compound; symmetry; system; functional; remark; result
MgZnO2 (Pmc21) with W on 12.5% of the Zn sites (2.6×10²¹ cm⁻³); -; ordered alloy, periodic array of neutral dopants, at the undoped r2SCAN lattice, site symmetry m, no spin-orbit coupling; TASK on r2SCAN geometries; "not checked against measurements; the host is distorted throughout the cell; another form is close in energy, and other methods may prefer it; the valence band edge is ill-defined"; "Ē_d,maj − E_V of the lowest W d level in the CB 4.57 eV; lower band edge of the lowest majority-channel W d resonance in the conduction band with respect to the VBM 4.52 eV; maximum energy of the lowest majority-spin W d-like conduction-band resonance above E_VBM 4.63 eV; occupation of the lowest conduction-band W d level in the majority spin channel 0.0 %; fraction on W of the lowest W d level in the majority-spin conduction band 72 %"
bare Cu(111); -; C atom (bonded to 3 H and C) of intact adsorbed HexSH, coverage 0.67 per nm²; r2SCAN ΔSCF on r2SCAN+rVV10 geometries; its lab check passed, but had no case like this; C 1s binding energy (referenced to the Fermi level, calibrated to one measured line) 284.44 eV
rhombohedral lithium niobate; R3c; LiNbO3-type phase, biaxial tension in (11-20), ε_xx = ε_yy, σ_zz = 0, z normal to the plane; r2SCAN meta-GGA; past the first instability in r2SCAN; E_strain at 16% biaxial strain 226.0 meV/atom
amorphous InGaZnO4 of low density (5.53 g/cm³); -; O atom (neighbours Ga at 1.82 Å (which has 4 O), Ga at 1.89 Å (5 O), Zn at 2.01 Å (5 O)), defect-free, quenched sample 6, 1 eV broadening, energy scale calibrated to ZnO's measured peak; r2SCAN with a full core hole; "such values missed their lab check; a learned potential made the glass"; "O K-edge XANES onset energy at σ = 0.25 Mb 532.40 eV; O K-edge XAS centroid (528–548 eV) 538.72 eV; photon energy at the only peak of the oxygen K-edge X-ray absorption spectrum 535.3 eV"
zinc-blende AlP; F-43m; Ta on Al's site, neutral, 2 unpaired electrons; HSE06 (partly with r2SCAN force constants) + T-matrix; "not checked against measurements; leaves out scattering by the defect's spin or reorientation"; lowest resonant phonon-scattering frequency, sharp or broad, from the scattering phase shifts 2.1 THz
bare Rh(111); -; "C atom (in CO; bonded to O, and to 3 Rh of the surface) of reacted Cr(CO)6 (split into C4CrO4 (on Rh) and 2 × CO (on Rh)), coverage 1.01 per nm²"; r2SCAN ΔSCF on r2SCAN+rVV10 geometries; "its lab check passed, but had no case like this; other products may be lower"; C 1s binding energy (referenced to the Fermi level, calibrated to one measured line) 285.23 eV
zincblende zinc sulfide; F-43m; Si dopant on a S site, chemical potentials referenced to the elemental phases; rev-vdW-DF2 with HSE06 band edges; not checked against measurements; "formation energy for E_F in the middle of the band gap 4.57 eV; thermodynamically stable charge state at E_F = E_VBM + E_g/2 0.00 e"
CH3CHOH adsorbed on Ir(111) precovered with 2.5 Me-amd per nm²; -; 1.61 nm² cell, Me-amd: N,N'-dimethylacetamidinate; RPBE//rev-vdW-DF2; "the same calculation in rev-vdW-DF2 missed its lab check on clean surfaces; the clean surface's cell may differ in width"; change in adsorption energy relative to the clean surface (positive = weaker binding) 0.53 eV
(2×1)-reconstructed Si0.5Ge0.5(100) surface with each dimer atom terminated by one chlorine atom; -; "etch step (*Ge)(*Si)GeCl2 + HCl(g) → (*Ge)GeCl3 + *SiH (HCl breaking the Ge-Si back bond; once the site has reacted with 1 HCl), the Ge atom with initial neighbours Cl 2.17 Å, Cl 2.18 Å, Si 2.41 Å, Ge 2.45 Å, cleaving its 2.41 Å bond, 1.22 nm² slab cell"; HSE06-D3(BJ)//r2SCAN+rVV10; "r2SCAN+rVV10 missed its lab check on barriers; a lower path may exist; includes the strain of a crowded layer; one random arrangement of the alloy"; "E_a (from the adsorbed state) 1.96 eV; barrier height relative to the separated reactants 1.76 eV; energy barrier for the reverse reaction 2.02 eV; overall barrier height (largest energy of any state relative to any preceding state) 1.96 eV"
alpha-Al2O3; R-3c; interstitial C, charge -2; r2SCAN meta-GGA; -; "C–Al distance (4th nearest Al atom) 1.98 Å; k_stretch(C–Al) for the 4th nearest Al 6.9 eV/Å²"
trigonal yttrium oxyfluoride; -; Ag dopant on an Y site; DD-RSH-CAM; -; "nearest-neighbour Ag–O distance, charge state +2 1.91 Å; Δr(Ag) from the lattice site, q = +2 0.96 Å; nearest-neighbour Ag–O distance, charge state 0 2.09 Å; Δr(Ag) from the lattice site, q = 0 0.54 Å; nearest-neighbour Ag–O distance, charge state -1 2.09 Å; Δr(Ag) from the lattice site, q = -1 0.23 Å"
hydroxylated wurtzite ZnO(0001) surface with 5.6 OH per nm² in bridge sites; -; "O atom (in C2H7OSn; bonded to H and Sn, and to Zn of the surface; donating an H bond to O) of the adsorbed product of the step O-SnMe3* + H2O → O-SnMe2(OH)* + CH4 (earlier: SnMe4 binds at O-H and loses Me as CH4), adsorbed at a surface density of 0.92 × 10¹⁴ per cm²"; HSE06 ΔSCF on r2SCAN+rVV10 geometries; "its lab check passed, but had no case like this; the slab has an unscreened polarization field; the slab's own field lowers the top's lines by roughly 0.2 eV against the substrate's; the product may have lower forms"; "E_B(O 1s) (adsorbate-free surface E_vac = 0, calibrated to one experimental line) 534.44 eV; O 1s chemical shift referenced to the substrate's own O 1s line 1.32 eV"
wet-chemical scission of the organosilicate low-k model compound Si(CH3)2(OH)–OSi(OH)3 at its Si–O bond by HF combined with H3PO4 in aqueous medium; -; microsolvated by 3 additional H2O, c(preassociated etchant) = 1 mol/L, associative path; PBE0-D3(BJ)/SMD//B3LYP-D4; "this method missed its lab check; in ωB97M-V/SMD it lies below a neighboring minimum, so is no barrier from that side"; "free energy of the hydrogen-transfer transition state TS2 with respect to the isolated reactants at 25 °C 66.3 kJ mol⁻¹; free energy of the third transition state (Si-O bond breaking with hydrogen transfer) with respect to the isolated reactants at 25 °C 68.1 kJ mol⁻¹"
amorphous mixed oxide of indium, gallium and zinc in the atomic proportions 5:1:3; -; O atom (bonded to 2 In and 1 Zn at 2.02 to 2.05 Å), sample 5, generated by quenching, no defect introduced; r2SCAN with semicore states; "such values missed their lab check; a learned potential made the glass; the sign means little, as η is near 1"; ¹⁷O quadrupolar coupling constant C_Q 4.12 MHz
hexagonal beryllium oxide; P63mc; B4 structure, fully relaxed (pure) shear in the (0001)[2-1-10] system; r2SCAN meta-GGA; -; "Cauchy shear stress at 21% shear strain 24.3 GPa; Cauchy shear stress at 24.5% shear strain 26.2 GPa; Cauchy shear stress at 28% shear strain 27.4 GPa; Cauchy shear stress at 31.5% shear strain 27.8 GPa; Cauchy shear stress at 35% shear strain 27.6 GPa; Cauchy shear stress at 38.5% shear strain 26.8 GPa"
amorphous mixed oxide of indium, gallium and zinc in the atomic proportions 4:1:1; -; "In atom (bonded to 5 O; to 4 O without the defect; 3.33 Å from the defect) at an O vacancy (charge +2; the missing O was bonded to 4 In; nearest metals In at 2.0 Å, In at 2.3 Å, In at 2.5 Å, In at 2.6 Å and In at 3.1 Å)"; HSE06 on r2SCAN geometries; "such values missed their lab check, which had only other elements; a learned potential made the glass; includes a lasting rearrangement of the glass"; ¹¹⁵In nuclear quadrupole coupling constant (C_Q) -177 MHz